Computed values

formula & space group & system & theory & remark & surface energy [J m-2] \\
\hline
Cs2CuBrCl6 & I4/mmm & (100) surface, 7.5 Å film & PET-OMAD-S (machine-learned potential) & - & 0.09 \\
monoclinic PbSSnTe(110) surface & P21/m & t_film = 11.0 Å & r2SCAN+rVV10 & doubtful: it includes the strain energy of another functional's geometry & 0.34 \\
tetragonal Au4MnY(110) surface & P4/mmm & t_film = 7.5 Å & DFT-PBEsol & - & 1.02 \\
Fe2Al3 & I4/mmm & (001) surface, 7.1 Å film & MEAM (force field) & - & 1.31 \\